| formula | symmetry | case | theory | remark | result |
|---|---|---|---|---|---|
| Br⁻ formation from gaseous GeBr2 by electron-induced ion-pair dissociation, leaving GeBr⁺ | - | - | B2GP-PLYP-D3(BJ)//ωB97X-D3(BJ) | not checked against measurements | Eth (thermochemical, 0 K) 7.45 eV |
| Sn substituting for one W atom at a depth of 2.2 Å in W(110) | - | - | rev-vdW-DF2 | this method missed its lab check on pure metals | ΔE_sub for host + α-Sn(s) → Sn-substituted host + W(s) 1.96 eV; energy change on moving the impurity to this site from an equivalent site 4.4 Å below the surface 0.17 eV |
| Zn-Ti co-doped wurtzite GaN with 25% Zn and 25% Ti on the cation sites | - | stress-free, one quasi-random Ga24Zn12Ti12N48 cell, single domain | LDA | not checked against measurements | stiffness tensor element c11 297 GPa; stiffness tensor element c12 144 GPa; stiffness tensor element c13 127 GPa; stiffness tensor element c33 295 GPa; stiffness tensor element c44 71 GPa |
| wurtzite ZnO | - | Ca_Zn, neutral, 1e20 defects/cm³ | r2SCAN + T-matrix and Boltzmann transport | this method missed its lab check; the longest shear waves are probably too slow | average phonon-defect scattering rate at 0.5 THz due to force-constant changes only 0.10 ns⁻¹; average phonon-defect scattering rate at 1 THz due to force-constant changes only 1.3 ns⁻¹ |
| GaAs | F-43m | C on As's site at the coherent twin boundary on (111), a rotation twin, charge -1, relative to its site in the bulk on the polar fault's lower-energy side | HSE06 on r2SCAN geometries (VASP) | not checked against measurements; uncertain by about 0.005 eV from the potential step across the fault | relative energy of the site with local hexagonal stacking 1.2 Å from the fault midplane on the cation-face side 0.038 eV; relative defect energy ΔE at a cubic (k) site 2.1 Å from the fault mid-plane towards the anion-polar face 0.015 eV; site energy at 4.5 Å from the fault center toward the cation face (cubic stacking) 0.003 eV |
| gaseous BeBr | - | name: beryllium monobromide | ωB97M-V//ωB97X-D3(BJ) | - | Be 2s component of the MO emptied upon vertical ionization 72 %; Br 4p component of the MO emptied upon vertical ionization 11 %; hole-orbital weight outside the occupied free-atom shells (vertical ionization) 14 %; RMS radius of the vertically ionized orbital 1.6 angstrom |
| alpha-quartz SiO2 | P3221 | F on O's site next to a vacancy of Si, charge 0, spin 1/2, about C1 symmetry, nucleus: Si with 4 O at 1.61 to 1.62 Å, 3.29 Å from the atom with the most spin | r2SCAN on HSE06 geometries | - | Voronoi atomic spin population ρ 0.000 electrons |
| OH⁺ + MoOCl + 2e⁻ fragmentation channel of gas-phase MoOCl(OH) under electron impact | - | - | PBE0-D3(BJ)//ωB97X-D3(BJ) | not checked against measurements | Eth (thermochemical, 0 K) 17.41 eV |
| interstitial Sb atom in porous organosilicate glass (SiCOH) with two methyls per three Si atoms | - | Fermi level at mid-gap | PBEsol on r2SCAN geometries | not checked against measurements; the glass is a bond-switching model | most stable charge state 0.00 e |
| RP Sr5Ti4O13 | - | (001) film at -1% biaxial strain, space group Ccce, the ideal Ruddlesden-Popper cell's axes a ≤ b | r2SCAN+rVV10 | this method missed its lab check; r2SCAN+rVV10 missed a lab check of how strain shifts anatase's soft mode | soft-mode frequency (E ∥ a) 106 cm^-1; soft-mode frequency ωs in the b direction 106 cm^-1; polar soft-mode frequency ωSM along c 183 cm^-1; soft-mode dielectric strength normalised to the sum over all polar phonons (E ∥ a) 0.11; ratio of the soft-mode dielectric strength to the ionic permittivity along b 0.11; relative weight of the soft mode in the phonon part of the permittivity (E ∥ c) 0.32 |
| gaseous AsO2F | - | name: fluorodioxoarsenic | ωB97M-V//ωB97X-D3(BJ) | not checked against measurements | vertical ionisation energy (VIE) 12.77 eV; IE_ad 12.24 eV; vertical electron affinity EA_v 1.37 eV; adiabatic electron affinity 2.99 eV |
| free-standing (010) slab of polar orthorhombic (Pca21) Hf0.5Zr0.5O2 with 3 cation layers | - | polar axis c, Hf and Zr in alternate planes, bare | HSE06 on r2SCAN+rVV10 geometries | not checked against measurements; it may have no barrier to the lower form; only metastable; the k-mesh can miss a band edge | higher of the two faces' vacuum levels minus the valence band edge energy 8.03 eV; IE (lower-E_vac face) 7.92 eV; depth of the conduction band minimum below the higher of the two surface vacuum levels 3.31 eV; E_vac − E_CBM on the side where the vacuum level is lower 3.20 eV; computed band gap (counting any surface states) 4.7 eV |